DFT (r2SCAN) run on Ir (iridium) (space group No. 225), defect pair of ruthenium and off-center oxygen, each replacing one iridium atom,, supercell of 108 sites, pair distance 2.96 Å, ideal sites 2.72 Å apart, 1 shared host neighbour, O with 3 neighbouring Ir finished: d_min(O-Ir) = 2.00 Å, O off-site displacement = 1.10 Å